First-principles data

AbC AbC-stacked parallel PtSe₂-on-HfS₂ heterobilayer, stacking listed bottom to top, anions in uppercase, layers strained to a common in-plane lattice constant / LDA (remark: not checked against measurements) / VB edge position relative to E_vac on the upper side -5.730 eV / vacuum-aligned CBM (top-side vacuum reference) -5.425 eV